Simulation summary

Task: estimate the DD-RSH-CAM result for N substituting for O in HHgOF (P212121) (1 in 8) (remark: doubtful).
Answer: calculated max. energy gap near EF 3.366 eV

Task: estimate the WC result for Sn replacing Ga (site 3 of 6) in Ga6PAs5 (Pm) (1 in every 12 substituted).
Answer: calculated max. energy gap near EF 0.229 eV and calculated gap between the highest occupied and lowest unoccupied levels 0.000 eV